We ran r²SCAN+rVV10 with HSE06 band edges on Si2CN4(100)/hexagonal CdSe(11-20) and found that its valence offset (film less substrate) is -1.34 eV and its conduction offset (film less substrate) is 2.97 eV.
We ran HSE06 with spin–orbit coupling on the interface of In0.75Ga0.25As with In0.625Ga0.375As0.8125P0.1875 grown on In0.5Al0.5As(001) and found that its electron barrier from the first layer into the second is 0.143 eV, its hole barrier from the first layer into the second is 0.137 eV, its theoretical first layer's gap is 0.450 eV and its theoretical second layer's gap is 0.730 eV.
When ZrS3(001) on top of ZrS2(0001) is calculated with r²SCAN+rVV10, the work of separation is 0.256 J/m², the shortest distance across is 3.38 Å and the interface dipole is -0.103 eV.
When SrTe(100) on top of NaI(100), coincidence cell 2 is calculated with r²SCAN+rVV10, the work of separation is 0.219 J/m², the shortest distance across is 3.45 Å and the interface dipole is 0.190 eV.
When P-3m1 TiSe2(0001) on Cc Cu2GeS3(010), fit 2 is calculated with r²SCAN+rVV10 (remark: this method failed a lab check: work of separation), the work of separation is 0.228 J/m².
We ran r²SCAN+rVV10 on Sm(0001) on top of ZrGe2(010) and found that its work of separation is 3.34 J/m², its shortest distance across is 2.80 Å and its contact potential is -2.00 eV.
We ran r²SCAN+rVV10 on Ti(10-11) on top of MgMoN2(10-10), coincidence cell 2 and found that its shortest distance across is 2.03 Å and its interface dipole is 0.728 eV.
When Ta2AlC(0001) on top of Ag2SeO4(001) is calculated with r²SCAN+rVV10, the shortest distance across is 2.02 Å and the interface dipole is -0.303 eV.
We ran HSE06 with spin–orbit coupling on the interface of Zn0.6875Cd0.3125Se with Zn0.5625Cd0.1875Mg0.25Se grown on Zn0.75Cd0.25Se(001) and found that its electron barrier from the first layer into the second is 0.207 eV, its hole barrier from the first layer into the second is 0.209 eV, its theoretical first layer's gap is 1.91 eV and its theoretical second layer's gap is 2.32 eV.
We ran r²SCAN+rVV10 on Nb3B2(100) on top of Cu(110), coincidence cell 2 and found that its work of separation is 4.19 J/m², its shortest distance across is 2.06 Å and its contact potential is -1.08 eV.
When a MgCl2/MgPSe3 heterobilayer is calculated with r²SCAN+rVV10, the binding energy is 9.82 meV/Å², the spacing is 3.50 Å and the interface dipole is -0.0702 eV.
We ran DFT-r2SCAN on a PtGe2/CdZnTe2(110) Schottky junction and found that its interface energy is 0.809 J/m².
We ran HSE06 with spin–orbit coupling on the interface of In0.625Al0.375As0.625Sb0.375 with In0.125Al0.8125Ga0.0625Sb grown on GaSb(001) and found that its electron barrier from the first layer into the second is 0.753 eV, its hole barrier from the first layer into the second is -0.210 eV, its theoretical first layer's gap is 0.775 eV and its theoretical second layer's gap is 1.32 eV.
We ran r²SCAN+rVV10 on Hf5Te4(100) on top of Au2O3(010) (remark: this method failed a lab check: work of separation) and found that its work of separation is 3.36 J/m².
When Fm-3m CaSe(100) on Fm-3m PbSe(100) is calculated with r²SCAN+rVV10, the work of separation is 0.933 J/m², the shortest distance across is 2.95 Å and the interface dipole is -0.480 eV.
We ran r²SCAN+rVV10 with HSE06 band edges on SnO2(100)/NaMgAs(001) and found that its valence offset (film less substrate) is -3.49 eV and its conduction offset (film less substrate) is -2.40 eV.
When the interface of β-Al0.75Ga1.25O3 with β-Al0.5Ga1.5O3 grown on β-Ga2O3(−201) is calculated with a dielectric-dependent hybrid with spin–orbit coupling (remark: this method failed a lab check: barrier for holes), the hole barrier from the first layer into the second is -0.0866 eV.
When Fd-3m LiGa(111) on I222 Ag2BaSnSe4(100) is calculated with r²SCAN+rVV10 with HSE06 band edges (remark: this method failed a lab check: a barrier's change between two metals on one substrate), the electron barrier is 0.656 eV and the hole barrier is 0.217 eV.
We ran r²SCAN+rVV10 with HSE06 band edges on PtSTe on ZrNCl (remark: unreliable, as it has next to no gap) and found that its electron barrier from the lower sheet into the upper is 0.670 eV.
We ran r²SCAN+rVV10 on a PtS2/ZrNCl heterobilayer and found that its binding energy is 13.2 meV/Å², its spacing is 3.36 Å and its interface dipole is 0.0890 eV.
We ran HSE06 with spin–orbit coupling on the interface of Al0.1875Ga0.8125N with Al0.5625Ga0.4375N grown on Al0.1875Ga0.8125N(10−10) (remark: this method failed a lab check: barrier for holes) and found that its hole barrier from the first layer into the second is 0.241 eV.
When Fm-3m TbAs(100) on P63/mmc CaIn2P2(0001) is calculated with r²SCAN+rVV10 (remark: this method failed a lab check: work of separation), the work of separation is 1.18 J/m².
We ran derived from HSE06 and from an estimate of the branch point (r²SCAN) on orthorhombic AlCa3As3 (Pnma) and found that its shifted height of the branch point above the valence-band top is 0.655 eV.
When Pt(111) on top of WN(0001), coincidence cell 2 is calculated with r²SCAN+rVV10, the work of separation is 6.78 J/m², the shortest distance across is 2.64 Å and the contact potential is 0.504 eV.